{"formula": "ordered Ga₀.₅Al₀.₅Sb (11-20) surface", "sg": "P3m1", "case": "11.0-Å-thick slab", "xc": "PBE0@PBE", "calculated bandgap energy [eV]": 2.0}
{"formula": "InGa₂SbAs₂", "sg": "P3m1", "xc": "PBE", "calculated bandgap energy [eV]": 0.0}
{"formula": "wurtzite CdO", "sg": "P6₃mc", "xc": "PBE+D3(BJ)", "calculated bandgap energy [eV]": 0.0, "observed": "CdO (Fm-3m): optical gap = 2.5 eV (direct)"}
{"formula": "MgAs2O6", "sg": "C2/m", "xc": "HSE06", "calculated bandgap energy [eV]": 4.1}
{"formula": "NiAgAl₃", "sg": "P3m1", "xc": "WC", "calculated bandgap energy [eV]": 0.0}
{"formula": "Ta2O5", "sg": "Pmmn", "xc": "PBE", "calculated bandgap energy [eV]": 2.3, "observed": "Ta2O5 (phase not stated): band gap = 4.0 eV (approximate)"}
{"formula": "CaCdCl₄", "sg": "C2/m", "case": "free-standing 2D crystal, 1L nanosheet", "xc": "PBE+D3(BJ)", "calculated bandgap energy [eV]": 4.1}
{"formula": "CdGa₂S₄", "sg": "C2", "xc": "HSE06@PBE", "calculated bandgap energy [eV]": 3.2, "observed": "CdGa2S4 (defect chalcopyrite, I-4): band gap = 3.44 eV (298 K)"}